Computed values

Compound & Symmetry & System & Functional & Remark & Result \\
\hline
zirconium aluminum phosphide Zr$_{6}$Al$_{2}$P & P-62m, #189 & - & DFT-HSE06 & - & DOS near E$_{F}$ (about ±0.4 eV) 0.570 states/eV per atom; polycrystalline shear modulus in the Voigt-Reuss-Hill approximation 62.21 GPa; Young's modulus (Voigt–Reuss–Hill average) 159.9 GPa; elastic tensor component C$_{11}$ 209.6 GPa; elastic tensor component C$_{12}$ 54.27 GPa; elastic tensor component C$_{13}$ 109.9 GPa \\
Pd-Ni compound Pd$_{3}$Ni$_{5}$ & R-3m, #166 & Mn$_\text{Ni}$ (next to 12 Ni), 20% Mn & rMS-RPBEl & - & DOS near E$_{F}$ (about ±0.4 eV) 0.826 states/eV per atom; spin polarisation near the Fermi level -45.62 %; total spin magnetic moment of the cell 7.599 μB; maximum atom-resolved spin moment 3.450 μB \\
Ge3 Te4 & R-3m, #166 & - & rVV10 & - & DOS near E$_{F}$ (about ±0.4 eV) 0.626 states/eV per atom \\
Sc-Ru-Ni compound Sc$_{2}$RuNi & P4/mmm, #123 & Au$_\text{Ni}$, 1 in 8 & DFT-PBEsol & - & DOS near E$_{F}$ (about ±0.4 eV) 0.452 states/eV per atom \\
MgRhPdGa & F-43m & neutral Pd vacancy, 32-atom cell & optB88-vdW & - & DOS near E$_{F}$ (about ±0.4 eV) 0.364 states/eV per atom \\
V-Ru-Pd compound V$_{6}$RuPd & Pm-3, #200 & neutral vanadium-on-Ru antisite defect, 32-atom cell & DFT-PBEsol & - & DOS near E$_{F}$ (about ±0.4 eV) 0.994 states/eV per atom \\
Ni-Co-Al-Ru compound Ni$_{6}$Co$_{8}$AlRu & I4/mmm, #139 & - & DFT-r2SCAN & - & DOS near E$_{F}$ (about ±0.4 eV) 0.936 states/eV per atom; spin polarisation near the Fermi level -62.72 %; maximum atom-resolved spin moment 1.892 μB \\
tantalum niobium tungsten carbide TaNbW$_{2}$C$_{3}$ & R3m, #160 & neutral Vac$_\text{Ta}$, 28-atom cell & HSE12s & - & DOS near E$_{F}$ (about ±0.4 eV) 0.311 states/eV per atom \\
calcium yttrium sulfide Ca$_{2}$Y$_{3}$S$_{6}$ & C2/m, #12 & - & DFT-HSE06 & doubtful & DOS near E$_{F}$ (about ±0.4 eV) 0.214 states/eV per atom \\
calcium palladium arsenide Ca$_{2}$Pd$_{6}$As$_{3}$ & P-62m, #189 & - & HSEsol & - & DOS near E$_{F}$ (about ±0.4 eV) 0.230 states/eV per atom \\
Y-Sc-Pt compound YScPt$_{2}$ & Fm-3m, #225 & Nb$_\text{Sc}$, 1 in 8 & DFT-PBEsol & - & DOS near E$_{F}$ (about ±0.4 eV) 0.661 states/eV per atom \\
La-Ni-Ir-Sn compound La$_{2}$Ni$_{3}$IrSn$_{4}$ & P-4m2, #115 & neutral Vac$_\text{Sn}$ (site 1 of 3), 30-atom cell & DFT-PBEsol & - & DOS near E$_{F}$ (about ±0.4 eV) 0.743 states/eV per atom \\
V-Mn-Al compound VMn$_{2}$Al$_{5}$ & I4/mmm, #139 & Re$_\text{Mn}$, 1 in 8 & mBEEF & doubtful & DOS near E$_{F}$ (about ±0.4 eV) 0.402 states/eV per atom; spin polarisation near the Fermi level -20.21 %; total spin magnetic moment of the cell 17.04 μB; maximum atom-resolved spin moment 2.847 μB \\
In-Au-Bi compound InAu$_{2}$Bi & Pm, #6 & neutral Vac$_\text{In}$, 24-atom cell & DFT-HSE06 & - & DOS near E$_{F}$ (about ±0.4 eV) 0.361 states/eV per atom \\
Ti-Ta-Ru-Al compound Ti$_{4}$TaRu$_{3}$Al$_{2}$ & P4mm, #99 & neutral Vac$_\text{Ti}$ (site 4 of 4), 40-atom cell & BEEF-vdW & - & DOS near E$_{F}$ (about ±0.4 eV) 0.824 states/eV per atom \\
Ba2Pt3PdZn4 & P-4m2 & neutral Zn-on-Pt antisite (4-fold site), 30-atom cell & DFT-r2SCAN & - & DOS near E$_{F}$ (about ±0.4 eV) 0.343 states/eV per atom \\
niobium rhodium cobalt antimonide Nb$_{8}$RhCo$_{2}$Sb$_{4}$ & I-42m, #121 & neutral Vac$_\text{Sb}$, 30-atom cell & DFT-HSE06 & - & DOS near E$_{F}$ (about ±0.4 eV) 0.557 states/eV per atom \\
Co-Cu-In compound CoCuIn & Cmcm, #63 & Ga$_\text{In}$, 1 in 8 & DFT-PBEsol & - & DOS near E$_{F}$ (about ±0.4 eV) 0.750 states/eV per atom; total spin magnetic moment of the cell 0.090 μB; maximum atom-resolved spin moment 1.262 μB \\
Y-Cu-Al-Ga compound Y$_{2}$Cu$_{8}$Al$_{3}$Ga & P-4m2, #115 & - & DFT (LDA) & - & DOS near E$_{F}$ (about ±0.4 eV) 0.356 states/eV per atom \\
SnSi7 & P21/m & Al substituting for Sn, 25% Al & rev-vdW-DF2 & - & DOS near E$_{F}$ (about ±0.4 eV) 0.087 states/eV per atom \\
Sr2NiCuSb2 & P-6m2 & neutral Sb vacancy (next to 3 Cu), 24-atom cell & DFT (LDA) & doubtful & DOS near E$_{F}$ (about ±0.4 eV) 0.446 states/eV per atom \\
ZrCu2Ga & P63/mmc & Hf substituting for Zr, 1 in 8 & r2SCAN+SOC & - & DOS near E$_{F}$ (about ±0.4 eV) 0.403 states/eV per atom \\
cubic Laves phase GdNi$_{2}$ & - & - & DFT-r2SCAN & - & DOS near E$_{F}$ (about ±0.4 eV) 0.598 states/eV per atom; spin polarisation near the Fermi level 17.91 %; maximum atom-resolved spin moment 6.893 μB \\
CaNb6Sn6 & P6/mmm & Al substituting for Sn (site 2 of 3), 1 in 18 & DFT-PBEsol & - & DOS near E$_{F}$ (about ±0.4 eV) 0.557 states/eV per atom \\